Simulation summary

According to TASK, O-deficient site (V_O) with 2 H added, close to the a-Al$_{2}$O$_{3}$/a-SiO$_{2}$ interface (d$_{int}$ = 2.1 Å (in a-Al$_{2}$O$_{3}$, from interface #1)) (remark: one site in one model; a metastable level in HSE06; the same calculation in HSE06 missed its lab check) has a +2/+1 CTL referenced to the VBM of amorphous Al$_{2}$O$_{3}$ of 4.36 eV and a +1/0 CTL referenced to the VBM of amorphous Al$_{2}$O$_{3}$ of 0.69 eV.
According to DFT-HSE06, oxygen vacancy (V_O) close to the interface between amorphous Al$_{2}$O$_{3}$ and amorphous InGaZnO$_{4}$ (mixed In/Zn coordination (2 In, 2 Zn), 6.4 Å inside a-InGaZnO$_{4}$ from interface 1) (remark: one site in one model; one charge is only metastable; the glass itself may hold the carrier; the defect moves or rebonds away from this site; not converged with the cell's size; a lower structure may be missing; this method missed its lab check) has a +2/0 CTL referenced to the VBM of amorphous Al$_{2}$O$_{3}$ of 2.52 eV and an energy from the +2/0 transition level up to the amorphous Al$_{2}$O$_{3}$ CBM of 2.92 eV.